DFT results

compound & case & theory & remark & result \\
\hline
V_O near the Al2O3/Si(001) interface & 0.2 Å into the amorphous Al2O3 from interface 1, the upper (001) face of Si against Al2O3, total charge 0, reaction: among the atoms of the O vacancy + H2, a step that breaks Si-Si, Al-O, O-Al, O-Al and H-H and forms Si-H, Si-H, Si-H and Al-H & r2SCAN & one path at one site in one model; not checked against measurements & initial-state energy on the reaction path, measured from the bare neutral site and isolated H2 0.24 eV; ΔE_FS vs. neutral site + H2(g) 0.78 eV \\
regular Hf-O bond near the interface of HfO2 on Si(001) & 1.7 Å into the amorphous HfO2 from interface 1, the upper (001) face of Si against HfO2, total charge 0, reaction: among the atoms of Hf-O + H2, a step that breaks Si-O and H-H and forms Si-H, O-Hf and O-H & HISS & one path at one site in one model; an end point may not be fully relaxed; the path dips below its start; not checked against measurements & initial-state energy on the reaction path, measured from the bare neutral site and isolated H2 0.31 eV \\
O vacancy near the interface between amorphous SiO2 and monolayer MoS2, SiO2 on top & 2.5 Å into the amorphous SiO2 from interface 1, total charge 0, reaction: Si-Si + H2 → Si-H + H-Si & HISS & one path at one site in one model; an end point may not be fully relaxed; not checked against measurements & initial-state energy on the reaction path, measured from the bare neutral site and isolated H2 -0.05 eV; transition-state energy relative to the isolated neutral site and gas-phase H2 2.05 eV; ΔE_FS vs. neutral site + H2(g) -1.71 eV \\
O vacancy near the interface of SiO2 on the polar faces of 4H-SiC & 0.9 Å into the amorphous SiO2 from interface 1, the Si face, (0001), of 4H-SiC against SiO2, total charge 0, reaction: Si-Si + H2 → Si-H + H-Si & r2SCAN & one path at one site in one model; may include a change elsewhere in the stack; not checked against measurements & initial-state energy on the reaction path, measured from the bare neutral site and isolated H2 0.79 eV; transition-state energy relative to the isolated neutral site and gas-phase H2 2.25 eV; ΔE_FS vs. neutral site + H2(g) -0.07 eV \\